With RPBE, we obtain for the SrInBi2 (101) surface (space group P4/nmm, #129) an adsorption energy of O by RPBE of 0.10 eV, an adsorption energy of CO by RPBE of -0.26 eV and an adsorption energy of O less that of CO by RPBE of 0.35 eV.

With RPBE, we obtain for the Ti2Ta2C3 (10-17) surface (space group R-3m, #166) (slab: large) an adsorption energy of O by RPBE of -2.673 eV.

Calculations on the Fe6AlGe (11-20) surface (space group R-3m, #166) (slab: large) with RPBE yield an adsorption energy of O by RPBE of -0.569 eV.

With RPBE, we obtain for the CaLa3Fe4O12 (12-1) surface (space group Pm, #6) an adsorption energy of O by RPBE of 1.06 eV, an adsorption energy of Cl by RPBE of -0.66 eV and an adsorption energy of O less that of Cl by RPBE of 1.72 eV.

With RPBE, we obtain for the CaZn11 (210) surface (space group I41/amd, #141) (remark: relaxed again to a volume 9% larger than its try's) an adsorption energy of O by RPBE of -0.38 eV, an adsorption energy of CO by RPBE of -0.33 eV and an adsorption energy of O less that of CO by RPBE of -0.05 eV.

With RPBE, we obtain for the Fe2Co3Ge (10-14) surface (space group P-3m1, #164) an adsorption energy of O by RPBE of -0.403 eV.

With RPBE, we obtain for the (110) surface of Co2MnGe (space group Fm-3m) (slab: large) an adsorption energy of O by RPBE of -0.387 eV.

With RPBE, we obtain for the CrB-type YGe (010) surface an adsorption energy of O by RPBE of -1.40 eV.

Calculations on the Pd5CdS (001) surface (space group P4/mmm, #123) (slab: large) with RPBE yield an adsorption energy of O by RPBE of 1.32 eV, an adsorption energy of OH by RPBE of 0.97 eV and an adsorption energy of O less that of OH by RPBE of 0.35 eV.

Calculations on the MnNi5 (131) surface (space group Cmmm, #65) with RPBE yield an adsorption energy of O by RPBE of -0.052 eV.

Calculations on the SrAg3As2 (01-12) surface (space group R-3m, #166) (slab: large) with RPBE (remark: relaxed again to a volume 9% larger than its try's) yield an adsorption energy of O by RPBE of 0.054 eV, an adsorption energy of OOH by RPBE of 3.61 eV and an adsorption energy of O less that of OOH by RPBE of -3.55 eV.

Calculations on the CuAl2-type FeGe2 (110) surface with RPBE yield an adsorption energy of O by RPBE of 0.26 eV, an adsorption energy of C by RPBE of 2.55 eV and an adsorption energy of C less that of O by RPBE of 2.29 eV.

Calculations on the LaNi2P2 (103) surface (space group I4/mmm, #139) with RPBE yield an adsorption energy of O by RPBE of -0.76 eV, an adsorption energy of C by RPBE of 3.49 eV and an adsorption energy of C less that of O by RPBE of 4.248 eV.

Calculations on the Mo2BC (010) surface (space group Cmcm, #63) with RPBE yield an adsorption energy of O by RPBE of 0.01 eV, an adsorption energy of C by RPBE of 2.80 eV and an adsorption energy of C less that of O by RPBE of 2.79 eV.

Calculations on the Pd4Cu5 (301) surface (space group I4/mmm, #139) with RPBE yield an adsorption energy of O by RPBE of 1.211 eV, an adsorption energy of OOH by RPBE of 3.78 eV and an adsorption energy of O less that of OOH by RPBE of -2.56 eV.

With RPBE, we obtain for the TiCo2Al5 (001) surface (space group I4/mmm, #139) an adsorption energy of O by RPBE of -1.58 eV, an adsorption energy of C by RPBE of 0.76 eV and an adsorption energy of C less that of O by RPBE of 2.344 eV.

Calculations on the VFe14Ga (001) surface (space group Cmmm, #65) with RPBE yield an adsorption energy of O by RPBE of -0.912 eV.

Calculations on the (0001) surface of Ni2AsTe2 (space group P63/mmc) with RPBE yield an adsorption energy of O by RPBE of 2.152 eV, an adsorption energy of OOH by RPBE of 4.52 eV and an adsorption energy of O less that of OOH by RPBE of -2.37 eV.

With RPBE, we obtain for the (0001) surface of PtTe (space group R-3m) an adsorption energy of O by RPBE of 2.07 eV, an adsorption energy of CO by RPBE of -0.01 eV and an adsorption energy of O less that of CO by RPBE of 2.079 eV.

Calculations on the Cu5Zn8 (110) surface (space group I-43m, #217) with RPBE (remark: relaxed again to a volume 9% larger than its try's) yield an adsorption energy of O by RPBE of 0.41 eV.

With RPBE, we obtain for the BaRu2O6 (10-11) surface (space group P-31m, #162) an adsorption energy of O by RPBE of 2.09 eV.

With RPBE, we obtain for the (103) surface of TaNi2 (space group I4/mmm) an adsorption energy of O by RPBE of -2.42 eV.

With RPBE, we obtain for the TiMoB2 (001) surface (space group Amm2, #38) an adsorption energy of O by RPBE of -1.87 eV, an adsorption energy of C by RPBE of -0.19 eV and an adsorption energy of C less that of O by RPBE of 1.681 eV.

With RPBE, we obtain for the Sn3S (010) surface (space group Pmm2, #25) (remark: relaxed again to a volume 9% larger than its try's) an adsorption energy of O by RPBE of 0.70 eV, an adsorption energy of CO by RPBE of -0.02 eV and an adsorption energy of O less that of CO by RPBE of 0.72 eV.